formula  case  functional  remark  adsorption energy before reaction (negative if bound) [eV]  reaction energy (from the separated reactants to the separated products) [eV]  reaction energy (from the separated reactants to the adsorbed products, before desorption) [eV]  desorption energy of the gaseous product [eV]
SiO$_2$(101) (α-cristobalite, 4.9 NH$_2$/nm²)  reaction N-H* + BCl3 → N-BCl2* + HCl (first ligand exchange), calculated in a cell of 1.63 square nanometers  HSE06-D3(BJ)//r2SCAN+rVV10 with a CCSD(T) cluster correction  not checked against measurements; the surface is metastable, as it has a lower form  -1.67  -0.69  -1.06  0.38